Relaxed structures from a DFT study of interstitial C near the interface of SiO2 on 4H-SiC(1-100)

They can include metastable forms and reference structures, such as a clean host or a free molecule. Learned potentials proposed many of the starting structures, and made any amorphous part.

A periodic cell (C161H8O138Si224, charge -1, net moment 1 μB), relaxed in HSE06:
531
Lattice="12.3112 10.0772 0 -12.3112 10.0772 0 -0.1149 0.7693 25.09" pbc="T T T"
C 4.614 7.189 0.138
Si -4.68 5.169 0.2
Si 4.534 5.286 0.184
C -4.536 7.076 0.195
C 7.722 7.093 0.222
C -7.702 7.192 0.161
H -9.277 10.032 0.19
H 3.036 10.021 0.184
Si -4.677 15.267 0.205
Si 4.529 15.357 0.186
C 1.486 17.259 0.24
Si 1.477 5.295 0.329
C 1.465 7.179 0.276
Si 1.475 15.37 0.322
Si -1.562 5.144 0.382
C -1.568 7.036 0.393
Si -1.576 15.222 0.373
C -1.575 17.108 0.363
Si 3.026 2.789 1.135
Si -9.257 7.762 1.133
Si -6.142 7.773 1.054
Si 3.061 7.763 1.115
Si 6.159 7.763 1.069
Si 6.097 12.765 1.143
Si 3.024 12.863 1.128
C -6.236 14.654 1.063
C 6.077 14.656 1.061
Si -0.015 2.648 1.178
Si -3.12 2.696 1.245
C -3.159 4.543 1.152
C -0.01 4.532 1.195
C 3.035 4.68 1.197
Si -3.099 7.761 1.21
Si -0.038 7.76 1.216
Si 9.193 7.76 1.169
C -9.27 9.629 1.212
C -0.093 9.642 1.221
C 3.039 9.634 1.211
C -6.151 9.655 1.18
C -3.133 9.656 1.209
C 6.164 9.655 1.164
C 9.197 9.66 1.195
Si -0.028 12.73 1.176
Si -6.221 12.777 1.154
C -3.162 14.627 1.163
C -0.014 14.614 1.186
C 3.033 14.757 1.192
Si -0.04 17.834 1.184
C -0.075 19.714 1.21
Si -3.14 12.785 1.25
C 1.53 2.086 2.046
Si -7.724 10.282 2.037
Si 1.495 10.272 2.049
Si 4.593 10.28 2.023
C -7.765 12.179 2.019
C 1.523 12.166 2.037
C 4.548 12.182 2.01
C -1.565 2.08 2.091
Si -10.813 10.27 2.054
Si -4.657 10.271 2.11
Si -1.6 10.269 2.119
Si 7.662 10.265 2.091
Si 10.722 10.262 2.108
C -4.688 12.165 2.087
C -1.579 12.162 2.09
C 7.634 12.164 2.075
Si -6.2 5.217 2.879
Si -3.131 5.213 2.929
Si 6.107 5.224 2.879
C -6.16 7.117 2.856
C 3.053 7.142 2.921
C 6.133 7.121 2.874
Si -3.133 15.3 2.928
C -3.105 17.193 2.942
C -0.027 17.18 2.948
C 3.052 17.217 2.923
Si -0.028 5.202 2.963
Si 3.046 5.257 2.955
C -3.104 7.11 2.961
C -0.031 7.102 2.97
Si -0.032 15.28 2.955
Si 3.043 15.329 2.953
Si -1.569 2.704 3.845
Si 1.513 2.708 3.824
C -4.669 4.595 3.81
C -1.585 4.592 3.828
C 4.583 4.601 3.814
Si -4.649 7.737 3.818
Si 1.516 7.748 3.829
Si 7.66 7.737 3.807
Si -7.708 7.753 3.784
Si 4.598 7.754 3.79
C -10.812 9.635 3.832
C -7.719 9.641 3.816
C 1.496 9.637 3.83
C 4.593 9.644 3.81
Si -7.744 12.79 3.805
Si -4.666 12.79 3.839
Si -1.575 12.786 3.845
Si 1.51 12.785 3.818
Si 4.569 12.787 3.798
Si 7.65 12.783 3.831
C -4.671 14.677 3.812
C -1.585 14.672 3.828
C 1.51 14.675 3.847
C 4.585 14.679 3.809
Si -1.57 17.81 3.833
Si 1.51 17.825 3.826
C 1.512 4.598 3.852
Si -1.567 7.734 3.851
C -4.649 9.625 3.862
C -1.582 9.623 3.872
C 7.666 9.626 3.851
C 10.736 9.622 3.864
Si -0.033 0.185 4.727
C -0.03 2.082 4.718
Si -9.266 10.262 4.705
Si -6.192 10.267 4.716
Si -3.113 10.262 4.744
Si -0.033 10.263 4.728
Si 3.046 10.263 4.699
Si 6.122 10.264 4.707
Si 9.201 10.259 4.734
C -9.269 12.158 4.707
C -6.204 12.159 4.699
C -3.116 12.159 4.725
C -0.033 12.161 4.714
C 3.041 12.16 4.701
C 6.11 12.159 4.692
C 9.198 12.157 4.722
Si -4.655 5.226 5.589
Si -1.576 5.226 5.602
Si 1.505 5.228 5.621
Si 4.586 5.23 5.586
C -7.715 7.124 5.574
C -4.646 7.118 5.595
C -1.569 7.116 5.621
C 1.511 7.122 5.615
C 4.593 7.126 5.58
C 7.666 7.121 5.591
Si -4.656 15.307 5.588
Si -1.576 15.305 5.599
Si 1.503 15.304 5.618
Si 4.586 15.305 5.583
C -1.568 17.195 5.611
C 1.509 17.198 5.61
Si -0.038 2.708 6.486
C -3.11 4.595 6.485
C -0.045 4.597 6.502
C 3.05 4.597 6.499
Si -6.181 7.746 6.474
Si -3.107 7.744 6.495
Si -0.032 7.743 6.506
Si 3.057 7.743 6.486
Si 6.131 7.746 6.471
C -9.268 9.631 6.484
C -6.184 9.633 6.487
C -3.102 9.633 6.512
C -0.033 9.631 6.502
C 3.044 9.633 6.481
C 6.129 9.634 6.481
C 9.211 9.633 6.505
Si -9.272 12.784 6.474
Si -6.191 12.784 6.461
Si -3.106 12.785 6.494
Si -0.038 12.786 6.484
Si 3.039 12.783 6.469
Si 6.121 12.781 6.456
Si 9.206 12.783 6.491
C -6.194 14.671 6.468
C -3.11 14.674 6.484
C -0.045 14.675 6.5
C 3.05 14.674 6.495
C 6.117 14.67 6.465
Si -3.107 17.822 6.489
Si -0.035 17.82 6.502
Si 3.056 17.819 6.482
C -0.033 19.708 6.501
C -7.727 12.156 7.328
C 4.585 12.156 7.323
C -1.564 2.089 7.396
C 1.493 2.08 7.359
Si -10.808 10.263 7.376
Si -7.726 10.261 7.355
Si -4.644 10.265 7.373
Si -1.562 10.267 7.398
Si 1.505 10.263 7.375
Si 4.586 10.26 7.352
Si 7.669 10.264 7.369
Si 10.748 10.267 7.395
C -4.651 12.158 7.354
C -1.564 12.166 7.396
C 1.493 12.158 7.356
C 7.66 12.157 7.351
C -6.169 7.117 8.243
C 6.143 7.118 8.243
Si -6.191 15.304 8.232
Si 6.12 15.302 8.231
Si -3.104 5.229 8.261
Si -0.052 5.227 8.282
Si 3.052 5.224 8.282
C -3.103 7.122 8.271
C -0.04 7.119 8.29
C 3.06 7.118 8.273
Si -3.104 15.307 8.26
Si -0.052 15.304 8.28
Si 3.051 15.3 8.279
C -3.102 17.2 8.267
C -0.041 17.196 8.287
C 3.06 17.195 8.269
Si 1.484 2.698 9.125
C -4.657 4.595 9.092
C 1.486 4.588 9.148
Si -7.691 7.732 9.14
Si -4.638 7.749 9.15
Si 4.622 7.733 9.141
Si 7.674 7.749 9.149
C -7.717 9.616 9.12
C -4.632 9.634 9.144
C 4.594 9.617 9.119
C 7.68 9.634 9.141
Si -7.721 12.783 9.077
Si -4.65 12.786 9.117
Si 1.484 12.775 9.122
Si 4.591 12.782 9.073
Si 7.661 12.785 9.115
C -4.657 14.673 9.093
C 1.487 14.665 9.146
Si -1.561 2.713 9.183
C -1.586 4.605 9.21
C 4.607 4.595 9.165
Si -1.582 7.749 9.184
Si 1.512 7.743 9.153
C -10.813 9.629 9.155
C -1.554 9.638 9.178
C 1.5 9.63 9.155
C 10.756 9.638 9.175
Si -1.561 12.791 9.182
C -1.585 14.683 9.209
C 4.606 14.671 9.163
Si -1.583 17.826 9.182
Si 1.511 17.82 9.15
C -9.262 12.123 9.906
C 3.05 12.123 9.904
C 6.108 12.147 9.948
Si -9.253 10.227 10.005
Si 3.059 10.227 10.006
Si -6.184 10.264 9.988
Si -3.095 10.274 10.043
Si 6.128 10.264 9.986
Si 9.216 10.274 10.042
C -6.203 12.147 9.95
C -3.117 12.157 10.014
C 9.194 12.157 10.014
C -0.016 2.098 10.106
Si -0.022 10.271 10.086
C -0.016 12.175 10.104
Si -0.025 20.347 10.085
Si -4.663 5.234 10.836
Si -4.663 15.312 10.837
Si 1.481 5.235 10.914
C -7.645 7.113 10.925
C -4.631 7.134 10.932
C 1.518 7.126 10.929
C 4.668 7.114 10.926
C 7.68 7.134 10.932
Si 1.479 15.312 10.912
C 1.516 17.203 10.928
Si 4.649 5.22 10.974
Si -1.595 5.257 11.015
C -1.601 7.151 10.991
Si -1.595 15.334 11.013
Si 4.647 15.297 10.972
C -1.603 17.228 10.99
Si -9.277 12.776 11.601
Si 3.034 12.776 11.599
C 3.033 4.586 11.733
Si -6.243 12.753 11.7
Si 6.067 12.753 11.698
C 3.032 14.664 11.731
C -3.192 4.564 11.773
Si 3.111 7.696 11.768
Si -6.135 7.806 11.827
Si -0.029 7.763 11.805
Si 6.177 7.807 11.829
C -9.237 9.568 11.786
C 3.075 9.568 11.79
C -6.172 9.679 11.753
C -3.088 9.697 11.833
C 6.139 9.68 11.751
C 9.222 9.697 11.833
Si -3.101 12.762 11.783
Si 9.209 12.762 11.783
C -6.102 14.625 11.845
C -3.191 14.64 11.773
C 6.208 14.626 11.843
Si -0.033 17.838 11.805
Si 3.11 17.773 11.766
Si -0.013 2.752 11.921
C -0.047 4.649 11.924
Si -3.138 7.821 11.868
C -0.014 9.627 11.887
Si -0.013 12.828 11.919
C -0.047 14.725 11.922
Si -3.14 17.898 11.871
C -0.019 19.702 11.883
C 1.616 2.049 12.648
Si -7.719 10.28 12.638
Si 4.594 10.281 12.64
C 1.616 12.129 12.647
C -7.796 12.169 12.573
C -4.707 12.198 12.622
C 4.515 12.171 12.573
C 7.603 12.2 12.622
C -1.577 2.088 12.707
Si -10.74 10.22 12.686
Si 1.577 10.222 12.699
Si -4.662 10.333 12.66
Si 7.648 10.333 12.661
C -1.576 12.164 12.706
Si -1.546 10.292 12.791
Si 10.762 10.293 12.792
O -3.616 4.942 13.125
O -3.613 15.018 13.125
O 3.282 6.921 13.216
O 3.281 17.001 13.217
O -0.072 7.102 13.303
O -0.079 17.176 13.303
Si 2.989 5.333 13.437
Si 2.987 15.411 13.434
O -5.923 7.511 13.456
O 6.387 7.512 13.456
O -3.34 7.569 13.498
Si -5.153 14.521 13.505
Si 7.156 14.522 13.502
O -3.343 17.649 13.502
Si 0.083 5.509 13.61
Si 0.079 15.582 13.61
H -1.647 2.479 13.731
H -1.645 12.556 13.73
O 2.128 2.523 13.927
O 2.126 12.614 13.922
O -4.993 12.91 13.859
O 7.314 12.912 13.859
H -7.679 9.831 14.044
H 4.638 9.834 14.046
Si -8.543 12.855 14.108
Si 3.767 12.86 14.106
O 1.565 5.244 14.178
O -10.573 9.712 14.216
O -4.7 9.731 14.176
O 1.754 9.735 14.235
O 7.61 9.733 14.176
O 1.564 15.328 14.177
O 4.004 4.401 14.303
Si -4.65 8.105 14.329
Si 7.657 8.107 14.337
O 4.003 14.484 14.303
O -1.48 9.834 14.364
O 10.826 9.839 14.368
O -5.671 5.122 14.835
O -0.914 5.106 14.811
O -5.667 15.194 14.838
O -0.915 15.166 14.809
O -8.093 12.16 15.466
O 4.213 12.163 15.463
O 2.813 7.738 15.736
Si 1.795 9.005 15.681
O 2.796 17.814 15.747
Si 1.768 19.076 15.664
O -4.64 7.835 15.922
O 7.66 7.839 15.928
Si -1.103 9.412 15.89
Si -1.125 19.495 15.899
O 0.262 8.537 15.953
O 0.241 18.61 15.955
O -1.248 3.087 16.414
Si -0.947 4.676 16.369
O -7.215 6.414 16.439
O 5.098 6.406 16.429
O -1.262 13.167 16.445
Si -0.951 14.753 16.374
Si -6.181 15.242 16.367
Si 6.124 15.239 16.362
O -2.327 8.657 16.594
O -2.356 18.761 16.606
O -10.01 10.092 16.746
Si -8.303 7.529 16.818
Si 4.02 7.53 16.822
O 2.316 10.077 16.79
O -0.794 10.693 16.802
O 11.521 10.693 16.811
Si -8.085 12.917 16.898
Si 4.224 12.906 16.901
O -6.799 13.861 16.943
O 5.503 13.865 16.937
O 4.667 9.031 17.023
O 2.979 3.848 17.069
O 0.476 4.916 17.141
O -2.159 5.418 17.112
O -7.665 9.029 17.058
O 2.977 13.919 17.081
O 0.48 14.995 17.13
O -2.152 15.511 17.116
O -4.86 5.263 17.224
Si -3.774 8.341 17.237
O -4.847 15.334 17.219
Si 8.508 8.354 17.257
Si -0.588 2.042 17.457
Si -0.593 12.11 17.47
O 0.966 2.413 17.691
Si -8.693 10.149 17.7
Si 3.658 10.129 17.726
O 0.957 12.493 17.707
Si 1.566 3.913 17.829
Si 1.561 13.991 17.83
O -8.103 11.646 17.905
O 4.225 11.642 17.906
Si -3.501 5.511 18.009
O -4.48 9.623 17.984
O 7.789 9.619 18.01
Si -3.497 15.598 18.014
O 3.304 7.128 18.212
O 3.306 17.188 18.219
O -3.617 7.122 18.327
O -3.616 17.204 18.333
O -1.249 2.208 18.91
O -1.252 12.232 18.93
O -3.447 4.357 19.156
O -9.067 9.599 19.177
O 3.353 9.583 19.211
O -3.435 14.431 19.152
O 1.87 4.298 19.362
O 1.849 14.402 19.361
Si -4.221 10.185 19.52
Si -8.9 8.026 19.553
Si 3.571 7.998 19.576
O -2.65 9.763 19.637
O 9.638 9.821 19.615
Si 8.039 10.18 19.556
O -4.369 11.838 19.793
O 7.908 11.857 19.807
O 5.127 7.726 19.894
O -7.412 7.794 20.12
O -0.463 18.307 20.229
O -0.437 8.233 20.333
Si -3.739 13.321 20.327
Si 8.566 13.313 20.328
Si -0.999 2.205 20.511
O 2.298 7.622 20.511
O -5.222 9.305 20.502
Si -1.005 12.267 20.531
O 2.195 17.691 20.501
O 7.086 9.325 20.568
Si -1.533 9.376 20.744
Si -1.532 19.473 20.673
Si 1.261 4.367 20.858
Si 1.238 14.443 20.856
O 0.207 3.151 21.004
O 0.513 5.8 21.004
Si 0.797 7.4 21.049
O 11.608 10.763 20.988
O 0.215 13.204 21.003
O 0.448 15.857 21.011
Si 0.688 17.461 21.028
O -2.381 2.804 21.09
Si -6.152 8.075 21.085
O -0.738 10.758 21.053
O -2.379 12.89 21.096
Si 6.126 8.088 21.215
O -5.35 6.677 21.276
O 6.848 6.613 21.363
O -4.533 14.219 21.445
O 7.804 14.253 21.453
O -2.512 8.92 21.939
O 9.884 8.891 21.886
O 2.45 14.246 21.945
O 2.458 4.144 21.958
O 4.759 8.361 22.096
Si -4.486 5.636 22.184
Si -4.496 15.69 22.183
O -3.026 16.438 22.246
O -3.045 6.407 22.375
O -6.816 8.363 22.526
O 0.638 18.005 22.537
O 0.743 7.899 22.572
Si -2.875 17.91 22.991
Si -2.88 7.874 23.079
O 6.79 8.49 23.137
O -9.373 8.967 23.133
O 2.878 9.228 23.394
Si 2.749 4.509 23.508
Si 2.742 14.594 23.498
Si -7.836 8.93 23.62
Si 4.472 8.952 23.559
Si 1.403 18.871 23.646
O -4.982 5.462 23.73
Si 1.371 8.834 23.706
O -11.534 10.308 23.706
O 0.635 10.294 23.688
O 5.04 10.493 23.683
O 4.099 5.405 23.777
O -7.359 10.495 23.761
O -4.91 15.482 23.756
O 4.091 15.501 23.768
O 1.461 5.416 23.926
O -4.259 8.237 23.915
C 7.852 8.208 23.857
O 10.509 10.942 23.908
O -4.692 10.975 23.889
O -1.874 10.952 23.921
O 7.678 11.024 23.879
O 1.456 15.503 23.914
O -1.639 18.138 24.045
H -1.627 5.497 24.063
O -1.619 8.099 24.078
H -1.656 15.552 24.059
Si -0.321 1.037 24.584
O 2.853 3.261 24.584
Si -0.391 11.121 24.596
Si -6.162 11.2 24.581
Si 6.191 11.19 24.55
Si -3.281 11.294 24.638
Si 9.093 11.291 24.622
O 2.849 13.349 24.573
O -0.088 2.653 24.791
O -0.134 12.735 24.791
O -6.372 12.804 24.771
O 5.959 12.8 24.761
O -3.263 12.91 24.845
O 9.121 12.914 24.836
